First-principles data

compound  case  functional  remark  segregation energy from interstitial solution in bulk rhodium (negative when the solute is bound) [eV]
H segregated at the Σ3 (112)[11̄0] symmetric tilt grain boundary in fcc Rh  most stable interstitial segregation site, A = 0.71 nm² per solute atom  DFT-r2SCAN  this method missed its lab check  -0.29